{"formula": "orthorhombic PtSi", "sg": "Pnma", "case": "Zr substituting for Pt, 6.25% Zr", "xc": "DFT-PBEsol", "average DOS within approximately ±0.4 eV of the Fermi level [states/eV per atom]": 0.294}
{"formula": "Pt2Fe", "sg": "No. 141", "case": "(001)-oriented surface, d_slab = 23.0 Å", "xc": "HISS", "calculated electronic band gap [eV]": 0.00}